DFT results

* vacancy-compensated Gd-doped Pca2₁ Hf0.75Zr0.25O2, Gd on 6.25% of cation sites and vacancies on 1.56% of O sites, at zero stress, single quasirandom Hf23Zr7Gd2O63 supercell without domain walls, tensor axes: 1 long axis, 3 along P (P = 0 in fluorite): r2SCAN+rVV10 clamped-ion piezoelectric constant e33 0.59 C/m2, e33 (internal-strain contribution) -2.04 C/m2, clamped-ion elastic stiffness C33 435 GPa
* Ga-doped wurtzite Zn0.67Mg0.33O with Ga on 4.17% of cation sites and charge-compensating vacancies on 2.08% of cation sites, zero external stress, random alloy modelled by one Zn29Mg16Ga2O48 SQS, no domain walls: r2SCAN+rVV10 clamped-ion piezoelectric constant e33 -0.46 C/m2, e33 (internal-strain contribution) 1.98 C/m2, clamped-ion elastic stiffness C33 291 GPa
* vacancy-compensated Mg-doped Pca2₁ Hf0.25Zr0.75O2, Mg on 6.25% of cation sites and vacancies on 3.12% of O sites, at zero stress, single quasirandom Zr23Hf7Mg2O62 supercell without domain walls, tensor axes: 1 long axis, 3 along P (P = 0 in fluorite): r2SCAN+rVV10 clamped-ion piezoelectric constant e33 0.54 C/m2, e33 (internal-strain contribution) -1.31 C/m2, clamped-ion elastic stiffness C33 431 GPa